First-principles data

We ran r2SCAN+rVV10 on C8H22CeCl3O3 in #2 and found that its band gap pressure coefficient is -15.7 meV/GPa, its computed slope of E_g versus the natural logarithm of volume is 0.17 eV, its computed dE_g^dir/d ln V is 0.15 eV and its bulk modulus (K) is 10.7 GPa.
We ran r²SCAN on GdRuB2 in #62 and found that its stiffness coefficient c44 is 133 GPa, its stiffness coefficient c55 is 112 GPa and its stiffness coefficient c66 is 99.7 GPa.
When Sc2Os5B4 in #55 is calculated with r²SCAN, the reflectivity at 450 nm is 50 %, the reflectivity at 550 nm is 50 %, the reflectivity at 633 nm is 49 % and the reflectivity at 650 nm is 49 %.
When Li2V3WN6 in #12 is calculated with r²SCAN, the V/N is 9 Å³ per atom.
We ran r²SCAN on IrInSn2 in #63 and found that its N(E_F) with SOC is 0.28 per eV per atom.
When TiOF in #92 is calculated with r2SCAN+U, the ΔE_f is -3.4 eV/atom.
We ran r²SCAN on Ag3Au4Ga2 in #12 and found that its average Bader volume of Ag is 16.1 Å3, its average Bader volume of Au is 20.1 Å3 and its average Bader volume of Ga is 12.9 Å3.
When ZrNi4Cd in #216 is calculated with r²SCAN, the Zr 4d orbital occupancy per atom is 3.4, the DOS-weighted average of E − E_F over occupied Zr 4d states is -2.83 eV, the Ni 3d orbital occupancy per atom is 8.9, the DOS-weighted average of E − E_F over occupied Ni 3d states is -2.06 eV, the Cd 4d orbital occupancy per atom is 9.9 and the DOS-weighted average of E − E_F over occupied Cd 4d states is -9.38 eV.
We ran r²SCAN on Mo5P4 in #87 and found that its electronic DOS at the Fermi energy is 0.36 per eV per atom.
We ran r²SCAN on La3CoRu in #11 and found that its Ru 4d orbital occupancy per atom is 7.4 and its DOS-weighted average of E − E_F over occupied Ru 4d states is -1.93 eV.
When Ca2Fe3Al9 in #15 is calculated with r²SCAN, the average Bader volume of Ca is 13.2 Å3, the average Bader volume of Fe is 25.2 Å3 and the average Bader volume of Al is 14.8 Å3.
When SrMg2V2O8 in #110 is calculated with r²SCAN, the average Bader volume of Sr is 17.3 Å3, the average Bader volume of Mg is 4.6 Å3, the average Bader volume of V is 7.3 Å3 and the average Bader volume of O is 14.6 Å3.